DFT results

DD-r²SCAN gives vanadium in an interstitial position in monoclinic O2Zr in P21/c (at the lowest point of the migration energy curve) (remark: a rival form or path lies close; not checked against measurements) a relaxation volume in charge state +2 with the Fermi level at the valence band maximum of 6.4 Å^3 and a relaxation volume in charge state +2 with the Fermi level at the conduction band minimum of 7.0 Å^3.
TASK gives H_i close to the Ge(001)–HfO2 boundary (0.2 Å into the amorphous HfO2 from interface 1, the upper (001) face of Ge against HfO2, bonded to 1 O at charge +1, bonded to 1 O at charge -1) (remark: one site in one model; includes a wider rearrangement of the stack; the H stays a proton, with its electrons on the stack's own atoms; its depth differs with its charge; the same calculation in HSE06 missed its lab check) a U_eff = E(q+1) + E(q−1) − 2E(q) at q = 0 of -0.63 eV.
rev-vdW-DF2 predicts that the reaction SiHI* → SiH* + I* on Co/Si-terminated CoSi2(110) has a Si–I distance in the transition state, breaking bond of 3.26 angstrom, an absolute value of the transition-state imaginary frequency, frozen slab of 35 cm^-1, a net adsorbate charge at the transition state from Bader analysis of -0.23 e and an E_ZPE(TS) − E_ZPE(IS) of -0.02 eV.
r2SCAN predicts that an O atom (bonded to 3 Ga; 3.33 Å from the defect) at interstitial H (charge +1; as a hydroxyl; nearest metals Ga at 2.4 Å, Ga at 2.7 Å, Ga at 3.1 Å, Ga at 3.3 Å and Ga at 3.3 Å) in amorphous Ga2O3 (remark: not checked against measurements; a learned potential made the glass; without the cell's charged background, about 0.2 eV higher per unit of positive charge; with the core hole its sign may differ) has an O 1s XPS binding energy shift (initial-state approximation) referenced to the mean of all O sites in the defect-free film of 0.74 eV and an initial-state contribution to the O 1s binding energy shift, referenced to the same atom with no defect present of 0.27 eV.
RPBE//rev-vdW-DF2 gives CH3F* → CH3* + F* on Al/Cu-terminated η2-CuAl(001) (axes b < c < a) a forward barrier Ea,fwd, referenced to the adsorbed reactant of 0.37 eV and an Ea,app (from the gas-phase reactant) of 0.40 eV.
PBEsol on rescaled r²SCAN geometries gives a freestanding (112) thin film (t = 1.43 nm) of tetragonal Pt2Si in I4/mmm (7-atomic-layer-thick film) (remark: this method missed its lab check on elements' work functions) a workfunction ϕ of 5.35 eV.
r²SCAN ΔSCF on r²SCAN+rVV10 geometries predicts that a V atom (in Cl2HOV; bonded to O and 2 Cl, and to O of the surface) of the adsorbed product of the step O-VCl3* + H2O → O-VCl2(OH)* + HCl (earlier: VCl4 binds at O-H and loses Cl as HCl) on SiO2(101) (α-cristobalite, single SiOH: 4.9 nm⁻²) (θ = 0.61 nm⁻²) (remark: not checked against measurements; the product may have lower forms; about the mean of a spin-split line; less sure for a transition metal in a compound) has a V 2p3/2 initial-state CLS relative to the V bonded to O and 3 Cl in the free VOCl3 molecule of -1.26 eV.
PBEsol ΔSCF on r²SCAN+rVV10 geometries predicts that a Zn atom (bonded to 3 Rh of the surface) of the adsorbed product of the step ZnEt* → Zn* + Et* (earlier: ZnEt2 dissociates at its bond to Et) on bare Rh(111) (coverage 1.01 per nm²) (remark: not checked against measurements; the product may have lower forms) has a work-function-corrected Zn 2p3/2 core-level shift relative to Zn bonded to 2 C in gaseous ZnEt2 (adsorbate-free surface Φ added) of -2.03 eV.
r2SCAN gives Ge segregated at the Σ3 (112)[1-10] symmetric tilt grain boundary in fcc Cu (most favorable segregation site, 1 solute per 0.63 nm²) a shortest Ge–Cu interatomic distance involving the solute of 2.47 angstrom, a Bader charge on the Ge solute atom of -0.03 e and a Voronoi polyhedral volume of the Ge solute atom of 11.9 Å^3.
r2SCAN predicts that N at the O position (N_{O}) in rhombohedral AlLaO3 (total magnetic moment 1 μB for q = +4 and 0 μB for q = +3) (remark: it has rearranged away from the named sites; one charge would lose its carrier to a band) has a mass-weighted displacement ΔQ between charge states +4 and +3 of 2.68 amu^½ Å and a largest atomic displacement between the +4 and +3 charge states of 0.20 angstrom.
r²SCAN+rVV10 predicts that initially unpassivated palladium (111) surface with bromine adsorbed to an areal density of 1.3 atoms/nm² (A = 0.79 nm² per surface cell) (remark: its electronic state is in doubt; r2SCAN+rVV10's magnetism here may be an artefact) has a broken backbonds per supercell of 0.
vdW-DF2 gives Ru(EtCp)2 on bare Ti(0001) (molecularly adsorbed at 0.84 per nm²) (remark: the same calculation in r2SCAN+rVV10 missed its lab check; partly dissociated, with a bond stretched by over 18%; at best metastable, as a reacted form is lower in r2SCAN+rVV10) a binding energy to the surface (negative if bound) of -3.16 eV.
r²SCAN+rVV10//rev-vdW-DF2 gives the reaction RuH2(PF3)3* → RuH(PF3)3* + H* on Al/Ru-terminated RuAl(110) (remark: the same calculation in rev-vdW-DF2 missed its lab check; the slab's lower magnetic state isn't used; the top lies below the separated reactants or products) a forward barrier Ea,fwd, referenced to the adsorbed reactant of -0.01 eV.
HSE06 on r²SCAN geometries gives an O atom (bonded to 4 In at 2.14 to 2.38 Å) in amorphous In2O3 (quenched structure 6, no defects) (remark: such values missed their lab check; a learned potential made the glass; the sign means little, as η is near 1) a ¹⁷O quadrupolar coupling constant C_Q of 3.31 MHz.
r²SCAN ΔSCF predicts that a Ti atom (bonded to 5 N at 1.92 to 2.14 Å; 2.2 Å from the defect's centre; 0.3 Å into the electrode from the electrode's outer plane) at an O vacancy (1.9 Å into the amorphous ZrO2 from the electrode's outer plane) in a stack of TiN(001)/amorphous ZrO2/TiN(001) with an excess of 5.2 O atoms nm⁻² (remark: atoms' shifts narrowly missed their lab check; one small model of the interface; a lower structure may be missing) has a Ti 2p3/2 CEBE (zero at EF, scale calibrated to one measured line) of 455.30 eV and a shift in the titanium 2p binding energy from its average in the interior of the electrode in the structure without the defect of 0.21 eV.
r²SCAN on HSE06 geometries predicts that the H–In complex (H_{i}–In_{Hf}) in monoclinic HfO2 (charge -1, spin 1/2, about C1 symmetry, nucleus: O with 4 Hf at 2.12 to 2.28 Å, 2.14 Å from the atom with the most spin) (remark: this charge is never the stable one; in a test radical the isotropic part was over 25% off the all-electron value) has an isotropic part of the ¹⁷O hyperfine tensor of -8.26 MHz and a ¹⁷O anisotropic HFCC A_aniso (A∥ = A_iso + 2A_aniso) of -6.79 MHz.
r2SCAN predicts that N hopping between interstitial positions in zinc-blende AsGa in F-43m (path: the lowest for long-range travel, charge -1) (remark: this method missed its lab check) has an activation volume for migration (positive when the barrier increases with pressure) of 3.1 Å^3, a dE_m/dε for in-plane biaxial strain, (001) plane (ε > 0 in tension, min. over orientations) of -33 meV/%, a highest slope of migration energy vs. tensile biaxial strain in the (001) plane among hop orientations of 18 meV/%, a smallest signed change in migration barrier per unit tensile strain over all orientations, uniaxial stress along [110] of -35 meV/% and a maximum strain derivative of the migration barrier over orientations, uniaxial stress along [110] (tensile strain positive) of 53 meV/%.
PBEsol at r²SCAN's lattice gives the P–N complex (P_{Si}–N_{O}) in tetragonal HfO4Si in I41/amd (charge 0, Cs symmetry, local vibrational mode: the 2nd highest of 2, in a phonon gap) (remark: its lab check passed, but had no case like this; may lie within the host's longitudinal optical band) a harmonic wavenumber ν̃ of 684 cm^-1.
r²SCAN on r²SCAN+rVV10 geometries predicts that a C atom (bonded to H, 2 C and Ru; one of 4 alike) of intact adsorbed (2,4-dimethylpentadienyl)(ethylcyclopentadienyl)ruthenium on bare W(110) surface (θ = 0.88 nm⁻²) (remark: partly dissociated, with a bond stretched by over 18%; a charge-transfer final state, so the main line may lie higher) has a Bader atomic charge q(C) in the core-hole final state, hole charge counted of -1.26 e and a ΔN_Bader of the adsorbate (core-hole state minus ground state, overestimates charge transfer) of 0.80.
r²SCAN molecular dynamics gives the recoil ejection of F from the surface of F/Mo(110) at a coverage of 14.3 atoms/nm² (outermost F atom with 2 F-Mo bonds to the surface, 5.598 eV recoil along the outward surface normal, 0.84 nm² cell, 0 K, single trajectory) a F_restoring on F at t = 7.41 fs of 3.24 eV/Å, a F_restoring on F at t = 16.27 fs of 2.64 eV/Å, a F_restoring on F at t = 25.51 fs of 1.94 eV/Å, a F_restoring on F at t = 39.66 fs of 0.54 eV/Å and a F_restoring on F at t = 56.27 fs of 0.26 eV/Å.
r2SCAN predicts that an O atom (bonded to 1 In and 2 Ga; 3.82 Å from the defect) at an O vacancy (charge 0; the missing O was bonded to 1 In and 2 Ga; nearest metals Ga at 1.5 Å, Ga at 1.7 Å, In at 2.3 Å, In at 3.5 Å and In at 3.6 Å) in amorphous InGaO_x (In/Ga = 1/1) (remark: such values missed their lab check; a learned potential made the glass) has a ¹⁷O quadrupolar coupling constant C_Q of 4.28 MHz and a quadrupolar asymmetry parameter ηQ of 0.28.
r²SCAN+rVV10 gives the reaction Co(NMe2)2* → Co vacancy + Co(NMe2)2(g) at a top Co atom (originally bonded to 5 Cl) on CoCl2(10-14) surface (A = 1.49 nm² per surface cell) (remark: not checked against measurements) an E_des(etch product) of 3.42 eV.
r²SCAN + T-matrix and Boltzmann transport gives Zr on Mg's site in MgO in Fm-3m (charge +1, 1 unpaired electron, no free-carrier scattering, 1e20 defects/cm³) (remark: this method missed its lab check on dopants that give free carriers; the defect's scattering is probably a little low; leaves out scattering by the defect's spin or reorientation) a phonon thermal conductivity at 300 K with defect-induced force-constant changes but no mass difference of 44.0 W m-1 K-1.
LAK on r²SCAN geometries gives an O atom (bonded to 1 Ga and 3 Zn; 3.95 Å from the defect) at interstitial H (charge +1; as a hydroxyl; nearest metals Zn at 2.3 Å, Zn at 2.4 Å, Ga at 2.6 Å, Zn at 2.7 Å and Zn at 3.1 Å) in amorphous Ga-Zn oxide (Ga:Zn = 1:2) (remark: such values missed their lab check; a learned potential made the glass; includes a lasting rearrangement of the glass; the sign means little, as η is near 1) a ¹⁷O quadrupolar coupling constant C_Q of 2.29 MHz.
DD-PBE0 on HSE06 geometries predicts that the Y–Ti complex (Y_{Al}–Ti_{Al}) in w-AlN (charge -1, spin 1, about Cs symmetry, nucleus: Al with 4 N at 1.89 to 1.92 Å, 2.85 Å from the atom with the most spin) has an aluminum-27 nuclear quadrupole coupling eQV_zz/h of -1.57 MHz and a ∫(ρ↑ − ρ↓) dV over the atom's Voronoi cell of 0.033 electrons.
r2SCAN gives an O atom (bonded to 1 In, 1 Ga and 1 Zn; 2.71 Å from the defect) at an O vacancy holding one H (charge -1; as H on metal; the missing O was bonded to 2 In and 2 Ga; nearest metals Ga at 1.6 Å, In at 2.1 Å, Ga at 2.2 Å, In at 2.8 Å and Zn at 3.4 Å) in amorphous multicomponent oxide with In, Ga and Zn cations in a mole ratio of 3:2:1 (remark: not checked against measurements; a learned potential made the glass; it may ionize in a larger cell; metals trap two of the electrons, and in HSE06 such forms are almost never as stable as charge +1; without the cell's charged background, about 0.2 eV higher per unit of positive charge; with the core hole its sign may differ) an O 1s XPS binding energy shift (initial-state approximation) referenced to the mean of all O sites in the defect-free film of -0.14 eV and an initial-state contribution to the O 1s binding energy shift, referenced to the same atom with no defect present of 0.03 eV.
HSE06 gives Au at the Zn position (Au_{Zn}) in zinc-blende SZn (total magnetic moment 1 μB for q = 0 and 0 μB for q = -1) (remark: such energies were too low in their lab check) an Eem^vert (e⁻ capture, initial q = 0) of 2.06 eV, a vertical excitation energy from the defect level to the CBM, initial charge state -1 of 2.66 eV, a vertical transition energy for radiative hole capture, initial charge state -1 of 0.71 eV and an E_abs for hole photoemission to the valence band from q = 0 (vertical) of 1.32 eV.
r²SCAN ΔSCF on r²SCAN+rVV10 geometries predicts that a C atom (bonded to H, 2 C and Hf; one of 8 alike) of intact adsorbed Hf(MeCp)2Me(OMe) on Ru(0001), with a quarter layer of O in hcp hollows (2×2) (coverage 0.57 per nm²) (remark: not checked against measurements; at best metastable, as a reacted form is lower) has a core-level C 1s binding-energy shift (relative to C bonded to H, 2 C and Hf in gaseous Hf(MeCp)2Me(OMe), a mean over 8 such atoms, after adding the adsorbate-free surface's work function) of -0.12 eV, an initial-state part of the C 1s shift (relative to C bonded to H, 2 C and Hf in gaseous Hf(MeCp)2Me(OMe), a mean over 8 such atoms, after adding the adsorbate-free surface's work function) of 1.41 eV and a final-state (screening) part of the C 1s shift (relative to C bonded to H, 2 C and Hf in gaseous Hf(MeCp)2Me(OMe), a mean over 8 such atoms, after adding the adsorbate-free surface's work function) of -1.53 eV.
LC-ωPBE-D3(BJ)/SMD//B3LYP-D4 with no outer waters gives the substitution equilibrium [Bi(H2O)8]³⁺ + Br⁻ ⇄ [BiBr(H2O)7]²⁺ + H2O in aqueous medium (remark: the same calculation in ωB97M-V/SMD missed its lab check; the method's mean absolute error on like measurements is 10.4 log units) a log K for binding at 25 °C of 9.1.
LDA predicts that polar o-Hf0.5Zr0.5O2 co-doped on the cation sublattice with Al (9.38%) and V (9.38%) (fully relaxed, one Hf13Zr13Al3V3O64 special quasirandom structure (SQS), single-domain, x_1 along the long axis and x_3 along P, with P referenced to fluorite) (remark: not checked against measurements) has a piezo coefficient d31 of -2.0 pm/V, a piezo coefficient d32 of -5.6 pm/V, a piezo coefficient d15 of -10.0 pm/V and a piezo coefficient d24 of 9.0 pm/V.
RPBE predicts that an isolated Ru atom adsorbed at the B-type ledge of Mg(0001) (triangular microfacet geometry) (remark: the same calculation in r2SCAN+rVV10 missed its lab check on barriers; the adatom is metastable, as it's lower once it enters or rearranges the surface; it may sink or react before it hops; functionals disagree on its spin) has a migration barrier on the upper terrace, by hopping of 0.135 eV, a step-edge diffusion barrier (hopping along the step's foot) of 0.232 eV, a step-descent barrier by hopping, from the upper step edge of 0.690 eV, an EES (hopping), descent saddle relative to terrace saddle of 0.555 eV, a downhill exchange barrier at the step, from the upper edge of 0.083 eV and a saddle-point energy for step descent by exchange relative to the terrace-diffusion saddle point of -0.052 eV.
HSE06 on r²SCAN geometries gives an H atom (neighbours Ga at 1.69 Å (which has 4 O), In at 1.91 Å (3 O); nearest O at 2.60 and 2.64 Å) at an O vacancy holding one H (charge 0; as H on metal; the missing O was bonded to 2 In and 1 Zn; nearest metals Zn at 1.9 Å, In at 1.9 Å, In at 2.9 Å, In at 2.9 Å and Ga at 3.2 Å) in amorphous multicomponent oxide with In, Ga and Zn cations in a mole ratio of 4:2:3 (remark: not checked against measurements; a learned potential made the glass; this form is never the stable one in HSE06) an isotropic hyperfine coupling a_iso(¹H) of 142 MHz, a principal value of A(¹H) with the smallest magnitude of 136 MHz, a ¹H hyperfine coupling tensor principal component (intermediate in magnitude) of 138 MHz and a principal value of A(¹H) with the largest magnitude of 152 MHz.